Simulation summary

formula; symmetry; system; functional; remark; result
Fe11Si5 (iron silicide); No. 221; -; mBEEF; -; "electronic density of states near the Fermi level (within about 0.4 eV) 0.575 states/eV per atom; near-EF spin polarization 56.82 %; largest single-site spin moment (m_max) 2.850 μB"
intermetallic Fe6Co2PdNi3; No. 10; neutral Ni_{Fe} (next to 3 Co, 4 Fe, 3 Ni and 2 Pd), simulation box of 24 atoms; TM; -; "electronic density of states near the Fermi level (within about 0.4 eV) 0.817 states/eV per atom; near-EF spin polarization -51.43 %; net μ_spin per cell 40.89 μB; largest single-site spin moment (m_max) 2.733 μB"
Hf5Se4 (hafnium selenide); No. 87; neutral V_{Hf} (13-fold site), simulation box of 27 atoms; HSE06; -; electronic density of states near the Fermi level (within about 0.4 eV) 0.428 states/eV per atom
Ta4V9; R-3m; Mn substituting for V (6-fold site), 1 in 36; vdW-DF2; -; electronic density of states near the Fermi level (within about 0.4 eV) 1.252 states/eV per atom
Hf3CrAl2C2 (hafnium chromium aluminum carbide); No. 156; neutral V_{Al} (12-fold site), simulation box of 32 atoms; mBEEF; -; "electronic density of states near the Fermi level (within about 0.4 eV) 0.373 states/eV per atom; near-EF spin polarization -12.68 %; net μ_spin per cell 7.176 μB; largest single-site spin moment (m_max) 2.469 μB"
intermetallic Pt3Au; No. 65; Ag_{Au}, substituted fraction x = 1/8; r²SCAN; -; electronic density of states near the Fermi level (within about 0.4 eV) 1.085 states/eV per atom
MoN (molybdenum mononitride); No. 194; Cl_{N}, x_Cl = 25%; OFR2; -; electronic density of states near the Fermi level (within about 0.4 eV) 0.518 states/eV per atom
MnFeSi2 (manganese iron silicide); No. 123; -; HSE12s; -; electronic density of states near the Fermi level (within about 0.4 eV) 0.413 states/eV per atom
Ba2CuO3 (barium copper oxide); No. 71; Ru_{Cu}, substituted fraction x = 1/5; r2SCAN+D3(BJ)-ATM; -; "electronic density of states near the Fermi level (within about 0.4 eV) 0.106 states/eV per atom; near-EF spin polarization -1.09 %; net μ_spin per cell 4 μB; largest single-site spin moment (m_max) 1.782 μB"
Ti3IrO; Cmcm; (110) surface, 8.6 Å film; HSE12s; -; electronic density of states near the Fermi level (within about 0.4 eV) 0.467 states/eV per atom
AuAg2GeSe4; No. 82; neutral He_{i}, simulation box of 32 atoms; r²SCAN; -; electronic density of states near the Fermi level (within about 0.4 eV) 0.477 states/eV per atom
rhombohedral bismuth; -; -; r²SCAN; doubtful; electronic density of states near the Fermi level (within about 0.4 eV) 0.151 states/eV per atom
Lu4Se3S; Pm-3m; neutral S-on-Se antisite, 32-atom cell; HSE06; -; electronic density of states near the Fermi level (within about 0.4 eV) 0.411 states/eV per atom
CaCo2SiGe; No. 107; -; rev-vdW-DF2; -; electronic density of states near the Fermi level (within about 0.4 eV) 0.532 states/eV per atom
Hf2TaS4Te2; No. 156; Se_{Te} (next to 3 Ta), substituted fraction x = 1/8; rVV10; -; electronic density of states near the Fermi level (within about 0.4 eV) 0.385 states/eV per atom
Th3P4-type Np3As4; No. 220; Ti_{Np}, x_Ti = 16.7%; optB86b-vdW; -; "electronic density of states near the Fermi level (within about 0.4 eV) 2.028 states/eV per atom; near-EF spin polarization 83.61 %; net μ_spin per cell 15.13 μB; largest single-site spin moment (m_max) 3.148 μB"